Computed values

| compound | symmetry | system | method | remark | result |
|---|---|---|---|---|---|
| monoclinic gallia | - | Ni atom occupying a Ga lattice site (Ni_{Ga}), charge +1, on the Ga site with 6 O at 1.94 to 2.07 Å, atom: O with 2 Ga at 1.88 to 1.99 Å and 1 Ni at 1.89 Å, 1.9 Å from the defect | r2SCAN meta-GGA | - | ground-state partial charge on oxygen from Bader analysis -1.11 e; change in O Bader charge relative to the perfect crystal 0.19 e |
| hydroxylated monoclinic HfO2 (-111) facet with 2.3 terminal OH and 2.3 μ-OH groups per nm² | - | surface O atom (bonded to Hf, and to W of the adsorbate; accepting an H bond from O; level with the adsorbate-free surface's top heavy atom) beside the adsorbed product of the step O-H* + W(NtBu)2(NMe2)2 → O-W(NtBu)2(NMe2)* + HNMe2, adsorbate coverage of 0.76 per nm² | r2SCAN on r2SCAN+rVV10 geometries | the product may have lower forms | Bader effective charge of oxygen in the ground state -1.16 e; final-state Bader charge of O, including the core-hole charge -0.73 e |
| orthorhombic Hf0.5Zr0.5O2 sandwiched between two TiN(111) electrodes with 5.6 extra O/nm² | - | O atom (bonded to 2 Hf at 2.16 to 2.17 Å and 2 Zr at 2.26 to 2.28 Å; 2.7 Å from the defect's centre; 3.8 Å into the orthorhombic Hf0.5Zr0.5O2 from the electrode's outer plane that the polarization points towards) at interstitial Cl (1.5 Å into the orthorhombic Hf0.5Zr0.5O2 from the electrode's outer plane that the polarization points towards) in a stack | r2SCAN meta-GGA | one small model of the interface; the oxide has a head-to-head domain wall; includes a wider rearrangement of the stack; atoms move off their sites | Bader atomic charge QB(O) in the electronic ground state -1.35 e |
| hexagonal La2O3 | P-3m1 | Cr on La's site, charge +3, atom: O with 1 Cr at 1.65 Å and 3 La at 2.76 to 3.23 Å, 1.6 Å from the defect | r2SCAN meta-GGA | - | ground-state partial charge on oxygen from Bader analysis -0.94 e; change in O Bader charge relative to the perfect crystal 0.42 e |